Calculated properties

compound; space group; case; method; remark; result
reaction Ir(EtCp)(cod)* → Ir(cyclo[C(CHCH3)CHCHCHCH])(cod)* + H* on Ir(111) precovered with 3.7 CO per nm²; -; 1.61 nm² cell, cod: 1,5-cyclooctadiene; RPBE//rev-vdW-DF2; it binds differently on the clean surface; change in apparent activation energy relative to the clean surface, both measured from the gas phase 0.09 eV
4H-SiC; -; pair made of a Ti substitutional on Si and a C-on-Si antisite (Ti_{Si}–C_{Si}), 4H polytype, charge -1, spin 1/2, on the quasi-cubic site of Si and the quasi-cubic site of Si, about C1 symmetry, nucleus: Si with 4 C at 1.83 to 1.90 Å, 3.15 Å from the atom with the most spin; HSE; -; "∫(ρ↑ − ρ↓) dV over the atom's Voronoi cell 0.009 electrons; Ns↑ − Ns↓ in the atom's PAW sphere 0.003 electrons; atomic p spin population ρp (PAW sphere) 0.003 electrons"
HfO2; Pca21; La on Hf's site next to N on O's site, in its lowest form at each charge; HSE; "its two charges lie on unlike sites or axes; not checked against measurements"; "transition level ε(1+/0) measured from the VBM 1.92 eV; dε(+1/0)/dP, referenced to the VBM -10 meV/GPa; ∂(E_CBM − ε(+1/0))/∂P 19 meV/GPa"
N₂H₄ adsorbed on Si(110)-(1×1)-H with monolayer H termination of the top Si atoms; -; coverage 0.80 × 10¹⁴ cm⁻², molecular state; rev-vdW-DF2//r²SCAN+rVV10; not checked against measurements; energy of adsorption, negative when adsorption is favorable -0.25 eV
gaseous TaF5(PMe3); -; name: pentafluoro(trimethylphosphine)tantalum; G0W0@ωB97X-D3(BJ)//ωB97X-D3(BJ); not checked against measurements; EB of occupied level 19 (numbered from the HOMO, degenerate levels grouped) 36.2 eV
zinc-blende ZnSe; F-43m; vacancy of Zn next to a vacancy of Zn, charge -2; r²SCAN; such values missed their lab check, which had only other elements; "initial-state Se 3d core-level binding energy shift relative to the pristine crystal for an atom 1.7 Å from the defect center 0.02 eV; mean initial-state Se 3d binding energy shift of 2 atoms at 3.0 Å from the defect centre, relative to the pristine crystal -1.44 eV; mean initial-state Se 3d binding energy shift of 2 atoms at 3.1 Å from the defect centre, relative to the pristine crystal -1.42 eV; mean Zn 2p BE shift vs. defect-free bulk in the initial-state approximation (2 atoms 3.4 Å from the defect centre, lower-valued of 2 groups at this distance) -1.07 eV; initial-state ΔEB(Zn 2p) w.r.t. perfect crystal (avg. of 2 atoms at r = 3.4 Å from defect center, higher-valued of 2 site types at this r) -0.54 eV; initial-state Se 3d core-level binding energy shift relative to the pristine crystal for an atom 3.6 Å from the defect center 0.07 eV"
indium substituting for aluminum near the interface of amorphous Al₂O₃ on amorphous In₃GaZn₂O₈; -; 1.0 Å deep in the a-Al₂O₃ layer measured from interface 2, bonded to 5 O; TASK; "one site in one model; shallow levels aren't counted"; charge state stable throughout the band gap of amorphous In₃GaZn₂O₈ 0.00 e
single In adatom on suspended single-layer 1H-MoS₂ containing one S vacancy in its upper face, at 2% biaxial tension; -; adsorbed from above, 80-atom sheet supercell; r²SCAN+rVV10; -; "highest occupied level relative to vacuum on the atom side -5.46 eV; energy of the lowest unoccupied state referenced to the atom-side vacuum level -4.87 eV"
oxygen vacancy near the HfO₂/Ge(001) interface; -; 2.4 Å into the amorphous HfO2 from interface 1, the upper (001) face of Ge against HfO2, total charge +1, reaction: H in the O vacancy → the vacancy + H on a nearby anion; r²SCAN + transition-state theory with a kT/h prefactor; "one path at one site in one model; more than one step, with one saddle converged; not checked against measurements"; "log10 kf (kf in s⁻¹, ZPE-corrected) at 125 °C -13.0; log10 kf (kf in s⁻¹, ZPE-corrected) at 400 °C -2.2; log10 of the backward rate constant in s⁻¹, including ZPE correction, at 125 °C -18.5; log10 of the backward rate constant in s⁻¹, including ZPE correction, at 400 °C -5.4"
SiH₄* + F* → SiH₃* + HF* on Si-terminated Mo₃Si(110) with a F precoverage of 17.7 per nm²; -; cell cross-section 1.35 nm^2; RPBE//rev-vdW-DF2; "the surface itself rearranges; the layer rearranges into a higher form than its reference, and a lower one may exist; only an estimate, as no saddle converged"; reverse barrier height, Eb,rev, from products at infinite separation on the surface 1.20 eV
TaB2; P6/mmm; interstitial Ru; r²SCAN; "not checked against measurements; the ideal crystal is unstable in this method; it pushes an atom of B off its site"; solution energy of Ru relative to bulk Ru 6.21 eV
amorphous oxide with a metal composition of In:Ga:Zn = 5:1:6; -; In atom (bonded to 5 O at 2.01 to 2.22 Å), quenched structure 5, no defects; LAK on r²SCAN geometries; "such values missed their lab check, which had only other elements; a learned potential made the glass"; nuclear quadrupole interaction constant C_Q(¹¹⁵In) 210 MHz
gas-phase ligand exchange CoCl₂ + HN(CH₃)₂ → Co(N(CH₃)₂)Cl + HCl; -; -; PW6B95-D3(BJ)//ωB97X-D3(BJ); the same calculation in ωB97M-V missed its lab check on transition metals' reaction enthalpies; enthalpy of reaction at 298 K 78.2 kJ/mol
cubic AlSc; Pm-3m, no. 221; vacancy-mediated K diffusion, substitutional on the Sc site, paired with V_Sc; r²SCAN; "not checked against measurements; the whole cell distorts, so it may depend on the cell's size; an upper bound; activation energies built on it missed their lab check"; "3D migration barrier 1.96 eV; energy of the highest solute–vacancy exchange transition state above the lowest-energy solute–vacancy pair 1.29 eV"
amorphous oxide with a metal composition of In:Ga:Zn = 2:1:3; -; "11 non-hydroxyl O atoms (those within 4 Å of the defect) at interstitial H (charge +1; as a hydroxyl; nearest metals Zn at 2.3 Å, Ga at 2.5 Å, Ga at 2.6 Å, In at 2.6 Å and In at 2.9 Å)"; r²SCAN; "not checked against measurements; a learned potential made the glass; without the cell's charged background, about 0.2 eV higher per unit of positive charge"; site-averaged initial-state O 1s CLBE shift relative to the same sites without the defect 0.12 eV
CH₃CH₂I(ads) → CH₃CHI(ads) + H(ads) on acetylacetonate-covered Mo(110) (2.3 ligands/nm²); -; 1.75 nm² cell, acac: acetylacetonate; r²SCAN+rVV10//rev-vdW-DF2; "the same calculation in rev-vdW-DF2 missed its lab check on clean surfaces' barriers; the layer has a lower arrangement that the search missed; any barrier to entering the layer is left out"; Ea,app (from the gas-phase reactant) -0.12 eV